First-principles data

r2SCAN+rVV10 with HSE06 band edges run on Bi (0001) deposited on wurtzite-structured ZnO (10−10) finished: electron barrier = 0.35 eV
r2SCAN with HSE06 band edges run on film of TiB on 3C-SiC (001) (remark: this method failed its lab check) finished: electron barrier = 0.20 eV, hole barrier = 2.02 eV
r2SCAN with HSE06 band edges run on film of YSi on Si (001), with Pt segregation (remark: this method failed its lab check) finished: electron barrier = 0.46 eV, hole barrier = 0.66 eV
r2SCAN with HSE06 band edges run on film of HfPt3 on SiGe (001) (remark: this method failed its lab check) finished: electron barrier = 0.76 eV, hole barrier = 0.27 eV